{"compound": "BFO (BiFeO3)", "space_group": "#9", "method": "r²SCAN", "G-modulus [GPa]": 26, "E-modulus [GPa]": 69}
{"compound": "Hf4MnAlB4 (hafnium manganese aluminum boride)", "space_group": "#187", "method": "r²SCAN", "G-modulus [GPa]": 118, "E-modulus [GPa]": 279}
{"compound": "zircon-type holmium orthovanadate", "method": "r²SCAN", "G-modulus [GPa]": 56, "E-modulus [GPa]": 149}
{"compound": "Sc3HfH8 (scandium hafnium hydride)", "space_group": "#166", "method": "r²SCAN", "G-modulus [GPa]": 70, "E-modulus [GPa]": 175}
{"compound": "Li8Mn3Si4O15", "space_group": "C2", "method": "r2SCAN+U", "G-modulus [GPa]": 49, "E-modulus [GPa]": 126}
{"compound": "holmium oxybromide (HoOBr)", "space_group": "#166", "method": "r2SCAN+rVV10", "G-modulus [GPa]": 23, "E-modulus [GPa]": 60}
{"compound": "Pa2GeS", "space_group": "P4/mmm", "method": "r²SCAN", "G-modulus [GPa]": 63.7, "E-modulus [GPa]": 163}
{"compound": "Fe2 Ge1 O5", "space_group": "#141", "method": "r²SCAN", "G-modulus [GPa]": 65, "E-modulus [GPa]": 173}
{"compound": "Ag2 As1 Cu1 S4", "space_group": "#121", "method": "r²SCAN", "G-modulus [GPa]": 20, "E-modulus [GPa]": 55}
{"compound": "Cd4 O9 Sb2", "space_group": "#165", "method": "r²SCAN", "G-modulus [GPa]": 45, "E-modulus [GPa]": 121}
{"compound": "Ca3 N8 Sr1 Ti3 V1", "space_group": "#25", "method": "r²SCAN", "G-modulus [GPa]": 45, "E-modulus [GPa]": 122}
{"compound": "Cu5MgO8 (copper magnesium oxide)", "space_group": "#119", "method": "r2SCAN+U", "G-modulus [GPa]": 65, "E-modulus [GPa]": 174}
{"compound": "TaMo2N3", "space_group": "P-6m2", "method": "r²SCAN", "G-modulus [GPa]": 247.7, "E-modulus [GPa]": 605}
{"compound": "barium hexagallate (BaGa12O19)", "space_group": "#186", "method": "r²SCAN", "G-modulus [GPa]": 87, "E-modulus [GPa]": 226}
{"compound": "VMnRu2", "space_group": "Fm-3m", "method": "r²SCAN", "G-modulus [GPa]": 111, "E-modulus [GPa]": 288}
{"compound": "CsHgF2 (cesium mercury fluoride)", "space_group": "#129", "method": "r²SCAN", "G-modulus [GPa]": 6, "E-modulus [GPa]": 16}
{"compound": "magnesium germanium nitride (MgGeN2)", "space_group": "#166", "method": "r²SCAN", "G-modulus [GPa]": 163, "E-modulus [GPa]": 388}
{"compound": "C4 Ge1 Mn8 Pr4 Si3", "space_group": "#99", "method": "r²SCAN", "G-modulus [GPa]": 68, "E-modulus [GPa]": 164}
{"compound": "N3 P1 W1", "space_group": "#187", "method": "r2SCAN+rVV10", "G-modulus [GPa]": 235, "E-modulus [GPa]": 578}
{"compound": "MnZrO3", "space_group": "R-3", "method": "r2SCAN+U", "G-modulus [GPa]": 56, "E-modulus [GPa]": 150}
{"compound": "O6 Te1 W1", "space_group": "#74", "method": "r²SCAN", "G-modulus [GPa]": 106, "E-modulus [GPa]": 251}
{"compound": "gillespite II (BaFeSi4O10)", "method": "r2SCAN+U", "G-modulus [GPa]": 33, "E-modulus [GPa]": 83}
{"compound": "O6 Si2 Zr1", "space_group": "#162", "method": "r²SCAN", "G-modulus [GPa]": 151, "E-modulus [GPa]": 381}
{"compound": "Ti4NiSi (titanium nickel silicide)", "space_group": "#124", "method": "r²SCAN", "G-modulus [GPa]": 54, "E-modulus [GPa]": 143}